Calculated properties

*Rh(CH$_2$CHCH$_2$)(CO)$_2$ + *H → *Rh(CO)$_2$ + *CH$_3$CHCH$_2$ on Rh(100) by optB88-vdW//rev-vdW-DF2 (remark: the same calculation in rev-vdW-DF2 missed its lab check; the saddle is only one stage's, and another may be higher; DFT didn't follow the whole path) -> activation energy E$_a$ (reference: reactants adsorbed separately) 0.75 eV
the reaction Al(CH3CH(CH2)CH3)* + H* → Al* + CH3CH(CH3)CH3* on Al-terminated NiAl(100) by rev-vdW-DF2 (remark: this method missed its lab check) -> activation energy E$_a$ (reference: reactants adsorbed separately) 1.84 eV
Mo(111) surface reaction step MoO$_2$I$_2$(s) + BH$_2$(s) → MoO$_2$I(s) + BH$_2$I(s), with (s) denoting an adsorbed surface species by r²SCAN+rVV10//rev-vdW-DF2 (remark: the same calculation in rev-vdW-DF2 missed its lab check; a bond is so stretched that an adsorbate may be little more than its pieces; the path's real top is probably higher; only an estimate, as no saddle converged; the top lies below the separated reactants or products) -> activation energy E$_a$ (reference: reactants adsorbed separately) 1.58 eV
the reaction Ru(cymene)(chd)* + O* → Ru(cyclo[CH2CHCHCHCHCH])(cymene)* + OH* on Ru(10-15) precovered with 5.9 O per nm², 1.69 nm² cell, chd: 1,3-cyclohexadiene, cymene: p-cymene by r²SCAN+rVV10//rev-vdW-DF2 (remark: the same calculation in rev-vdW-DF2 missed its lab check on clean surfaces' barriers; the layer rearranges into a higher form than its reference, and a lower one may exist; an adsorbate's ring lies on the surface, and has nearly left its metal; an adsorbed state may be short-lived; it may split as it lands; the barrier may be far too high, as the path may not begin at the reactant's lowest pose; the search may have missed a lower arrangement of the layer) -> activation energy E$_a$ (reference: reactants adsorbed separately) 1.40 eV
*CH$_2$CHCHCH$_2$ + *O → *CH$_2$CHCHCH + *OH on Ir(100) by RPBE//rev-vdW-DF2 -> activation energy E$_a$ (reference: reactants adsorbed separately) 1.12 eV
ZrCl$_4$* + H* → ZrCl$_3$* + HCl* on Al-terminated D0₂₃-ZrAl$_3$(110) by r²SCAN+rVV10//rev-vdW-DF2 (remark: the same calculation in rev-vdW-DF2 missed its lab check) -> activation energy E$_a$ (reference: reactants adsorbed separately) 2.69 eV
reaction Hf(N(CH3)2)CpN* + H* → HfCpN* + HN(CH3)2* on Hf/N-terminated HfN(100) by r²SCAN+rVV10//rev-vdW-DF2 (remark: the same calculation in rev-vdW-DF2 missed its lab check; the saddle is only one stage's, and another may be higher; DFT didn't follow the whole path) -> activation energy E$_a$ (reference: reactants adsorbed separately) 2.35 eV